compound & method & remark & result \\
\hline
monoclinic TaON(100) with a SiO$_2$(110) (I$\bar{4}$2d) overlayer & r2SCAN+rVV10 & - & work of separation 2.93 J/m²; shortest distance across 1.65 Å; interface dipole 1.30 eV \\
P2/c ScTaO4(010) on Cmcm CaSO4(010) & r2SCAN+rVV10 & - & work of separation 0.787 J/m²; shortest distance across 2.34 Å; interface dipole 0.116 eV \\
monoclinic Cu$_2$GeS$_3$(010)/tetragonal CuAlS$_2$(110) heterointerface & r2SCAN+rVV10 with HSE06 band edges & - & valence offset (film less substrate) 0.942 eV; conduction offset (film less substrate) -0.963 eV \\
α-ThSi2-type lanthanum disilicide & DFT-r2SCAN & - & bulk modulus 82 GPa \\
orthorhombic InBr(110) with a tetragonal Cu$_2$HgSiTe$_4$(001) overlayer, coincidence cell 2 & r2SCAN+rVV10 & - & work of separation 0.437 J/m²; shortest distance across 2.56 Å; interface dipole 0.248 eV \\
AlAs/AlAsSb (37.5% Sb), (001) orientation, at the in-plane lattice constant of AlAs$_{0.8125}$Sb$_{0.1875}$ & HSE06+SOC & - & electron barrier from the first layer into the second 0.129 eV; hole barrier from the first layer into the second -0.530 eV; computed first layer's gap 1.84 eV; computed second layer's gap 1.44 eV \\
rhombohedral Sr$_3$V$_2$O$_8$(0001) with a hexagonal TaB$_2$(0001) overlayer & r2SCAN+rVV10 & - & shortest distance across 2.08 Å; interface dipole 4.30 eV \\
HfSr in contact with a-HfO$_2$ & r2SCAN with HSE06 band edges & a learned potential made the glass; doubtful & hole barrier 4.55 eV \\